{"compound": "U₂PN₂", "space_group": "#139", "method": "PBEsol", "near-Fermi-level density of states (DOS, window half-width ≈ 0.2 eV) [states/eV per atom]": 1.506, "DOS spin polarization near E_F [%]": 73.72, "second-order elastic constant C11 [GPa]": 289.2, "second-order elastic constant C12 [GPa]": 71.45, "second-order elastic constant C13 [GPa]": 35.86, "second-order elastic constant C33 [GPa]": 82.11}
{"compound": "Cr₂Te₂ClI", "space_group": "#25", "system": "using the Cr₂Se₂ClI cell parameters", "method": "TM", "near-Fermi-level density of states (DOS, window half-width ≈ 0.2 eV) [states/eV per atom]": 0.167, "DOS spin polarization near E_F [%]": 77.62, "maximum atom-resolved spin moment [μ_B]": 3.046}
{"compound": "Zr₂SC MAX phase", "method": "r2SCAN", "near-Fermi-level density of states (DOS, window half-width ≈ 0.2 eV) [states/eV per atom]": 0.197}
{"compound": "NiCoNa₂O₄", "space_group": "#12", "system": "applied [100]–[010] shear of +3.6%", "method": "LDA", "near-Fermi-level density of states (DOS, window half-width ≈ 0.2 eV) [states/eV per atom]": 0.656, "maximum atom-resolved spin moment [μ_B]": 0.000}
{"compound": "CrS (chromium(II) sulfide)", "space_group": "#194", "measured": "CrS (monoclinic, C2/c): ordered moment 3.4 μB (for Cr, neutron diffraction)", "method": "r2SCAN+SOC", "remark": "not the ground state", "near-Fermi-level density of states (DOS, window half-width ≈ 0.2 eV) [states/eV per atom]": 0.412, "maximum atom-resolved spin moment [μ_B]": 3.829, "max. abs. orbital moment on a single atom [μ_B]": 0.018}
{"compound": "Au₅Ir₃", "space_group": "#123", "system": "using the Ir₃Rh₅ cell parameters", "method": "r2SCAN-L", "near-Fermi-level density of states (DOS, window half-width ≈ 0.2 eV) [states/eV per atom]": 1.095}
{"compound": "AuRhV", "space_group": "#107", "method": "N12", "near-Fermi-level density of states (DOS, window half-width ≈ 0.2 eV) [states/eV per atom]": 0.957, "mean carrier speed at the Fermi energy [10⁵ m/s]": 2.172}
{"compound": "Cu₄PtRh₃", "space_group": "#10", "method": "PBEsol+SOC", "near-Fermi-level density of states (DOS, window half-width ≈ 0.2 eV) [states/eV per atom]": 0.923}